formula & symmetry & functional & remark & energy of mixing from FePt4 and NiPt4 in the R-3m structure [meV/atom] \\
\hline
Pt$_{8}$NiFe & P2/m & optB86b-vdW & doubtful: it includes the strain energy of another functional's geometry & -13.84 \\